The band of the Si-O stretch of OH bonded to Si (the lower in wavenumber of 2 such; 2 modes per cell) at the reacting site after the step O-H* + Mo(NMe2)4 → O-Mo(NMe2)3* + HNMe2 on hydroxylated α-cristobalite SiO2(101) (single silanols, 4.9 OH/nm²) (cell area 1.6 nm²) was studied in GGA-PBEsol (remark: such values missed their lab check in r2SCAN+rVV10; the product may have lower forms), where its intensity-weighted mean harmonic frequency equals 891 1/cm.